Simulation summary

* Zn2SnO4 (P4122) with Sb on 25% of the Sn sites (3.1×10²¹ cm⁻³), periodic array of neutral dopants, at the undoped r2SCAN lattice, no spin-orbit coupling: DFT (r2SCAN) (remark: the same calculation in HSE06 missed its lab check) BM shift (undoped host, RBA, same electron density n) 1.912 eV, m*_opt (undoped host, rigid bands, same electron concentration) 0.591 m0, unscreened plasma frequency ħω_p (rigid-band model of the undoped host, same electron density) 2.68 eV
* Zn2SnO4 (P4122) with 12.5% of the Zn sites occupied by Al (3.1×10²¹ cm⁻³), neutral dopant in a periodic supercell, site coordinated by 6 O, undoped r2SCAN lattice parameters, without SOC: TASK on r2SCAN geometries (remark: the same calculation in HSE06 missed its lab check) BM shift (undoped host, RBA, same electron density n) 1.800 eV, m*_opt (undoped host, rigid bands, same electron concentration) 0.619 m0, unscreened plasma frequency ħω_p (rigid-band model of the undoped host, same electron density) 2.62 eV
* bulk ZnSe (F-43m) in which Cu substitutes for 6.25% of the Zn (N_Cu = 1.4×10²¹ cm⁻³), periodically doped with neutral impurities, r2SCAN cell parameters from before doping, excluding SOC: HSE06 on r2SCAN geometries (remark: this method missed its lab check) rigid-band blue shift of the absorption edge of the undoped host at the same hole density 0.441 eV, conductivity effective mass of the undoped host with the same number of holes in the rigid-band model 0.693 m0, bare plasma frequency ωp of the pristine host under rigid-band p-type doping to the same carrier density 1.65 eV
* Zn2SnO4 (P4122) doped with Hf on 3.12% of the Zn sites (7.7×10²⁰ cm⁻³), neutral dopant in a periodic supercell, site coordinated by 6 O, undoped r2SCAN lattice parameters, without SOC: DFT (r2SCAN) (remark: the same calculation in HSE06 missed its lab check) BM shift (undoped host, RBA, same electron density n) 1.375 eV, m*_opt (undoped host, rigid bands, same electron concentration) 0.471 m0, unscreened plasma frequency ħω_p (rigid-band model of the undoped host, same electron density) 2.13 eV
* I-substituted cubic ZnS (F-43m) ([I] = 8.0×10²⁰ cm⁻³, 3.12% of S sites), periodically doped with neutral impurities, r2SCAN cell parameters from before doping, excluding SOC: DFT (r2SCAN) (remark: the same calculation in HSE06 missed its lab check; the sampled k-points may miss some valleys) increase in the optical gap ΔEg,opt (undoped host, equal electron density in jellium) 1.101 eV, electron optical effective mass (undoped host, same electron concentration, jellium background) 0.454 m0, unscreened ωp of the jellium-compensated pristine host at equal electron concentration 1.56 eV
* InSb (space group F-43m) doped with 9.0×10²⁰ cm⁻³ Zn occupying 6.25% of the In sublattice, ordered neutral dopants, r2SCAN+rVV10 lattice parameters of the pristine host, spin-orbit coupling neglected: LAK on r2SCAN geometries (remark: the same calculation in HSE06 missed its lab check) blue shift of the absorption edge 0.580 eV, optical (conductivity) effective mass of holes 0.407 m0, ωp (unscreened) 1.75 eV
* CdS:Br (wurtzite, P63mc) with Br_S on 6.25% of the S sublattice, 1.2×10²¹ cm⁻³, ordered neutral dopants, r2SCAN+rVV10 lattice parameters of the pristine host, spin-orbit coupling neglected: HSE06 on r2SCAN geometries (remark: this method missed its lab check) BM shift (undoped host, RBA, same electron density n) 1.634 eV, m*_opt (undoped host, rigid bands, same electron concentration) 0.481 m0, unscreened plasma frequency ħω_p (rigid-band model of the undoped host, same electron density) 1.89 eV
* ZnTe (space group F-43m) doped with 2.8×10²⁰ cm⁻³ Sb occupying 1.56% of the Te sublattice, ordered neutral dopants, r2SCAN+rVV10 lattice parameters of the pristine host, spin-orbit coupling neglected: DFT (r2SCAN) (remark: the same calculation in HSE06 missed its lab check) rigid-band blue shift of the absorption edge of the undoped host at the same hole density 0.198 eV, conductivity effective mass of the undoped host with the same number of holes in the rigid-band model 0.509 m0, bare plasma frequency ωp of the pristine host under rigid-band p-type doping to the same carrier density 0.868 eV
* GaSb (F-43m) with Ge on 3.12% of the Sb sites (5.5×10²⁰ cm⁻³), periodic array of neutral dopants, at the undoped r2SCAN+rVV10 lattice, no spin-orbit coupling: LAK on r2SCAN geometries (remark: the same calculation in HSE06 missed its lab check) rigid-band blue shift of the absorption edge of the undoped host at the same hole density 0.471 eV, conductivity effective mass of the undoped host with the same number of holes in the rigid-band model 0.325 m0, bare plasma frequency ωp of the pristine host under rigid-band p-type doping to the same carrier density 1.53 eV
* InSb (F-43m) with Si on 3.12% of the In sites (4.5×10²⁰ cm⁻³), periodic array of neutral dopants, at the undoped r2SCAN+rVV10 lattice, no spin-orbit coupling: DFT (r2SCAN) (remark: the same calculation in HSE06 missed its lab check; the sampled k-points may miss some valleys) increase in the optical gap ΔEg,opt (undoped host, equal electron density in jellium) 1.009 eV, electron optical effective mass (undoped host, same electron concentration, jellium background) 0.180 m0, unscreened ωp of the jellium-compensated pristine host at equal electron concentration 1.86 eV